DFT results

DFT-PBEsol gives a neutral interstitial H atom (H_i) in SnGe7Si4 (space group Pm) (pure-element reservoirs, 24-atom supercell) (remark: doubtful) a formation enthalpy of 1.23 eV.
PET-OMat-S (machine-learned potential) predicts that a neutral Nb-on-Pt antisite defect (Nb_Pt) in Nb6PtGe (space group Pm-3) (pure-element reservoirs, 32-atom supercell) has a formation enthalpy of 1.97 eV.
BLYP predicts that a neutral Ru-on-Mg antisite in MgVRuCo (space group F-43m) (32-atom cell, from the pure elements) (remark: doubtful: it includes the strain energy of another functional's geometry) has a formation enthalpy of 1.82 eV.
DFT-PBEsol predicts that a neutral Ag vacancy (site 4 of 4) in Ag7Al (space group P-1) (24-atom cell, Ag-rich) has a formation enthalpy of 0.92 eV.
DFT-HSE06 gives a neutral Ag vacancy in LaAu2AgAl2 (space group P-3m1) (24-atom cell, from the pure elements) (remark: doubtful: it includes the strain energy of another functional's geometry) a formation enthalpy of 0.92 eV.
SOGGA11 gives a neutral Pt vacancy in Co2Pt (space group Pnma) (24-atom cell, Co-rich) (remark: doubtful: it includes the strain energy of another functional's geometry) a formation enthalpy of 1.40 eV.
DFT-PBEsol gives a neutral Au vacancy in Ba2Au (space group I4/mmm) (27-atom cell, Ba-rich) a formation enthalpy of 0.19 eV.
DFT-PBEsol gives a neutral Sr-on-Ba antisite defect (Sr_Ba) in Ba2SrAg2 (space group P4/mbm) (pure-element reservoirs, 30-atom supercell) a formation enthalpy of -0.02 eV.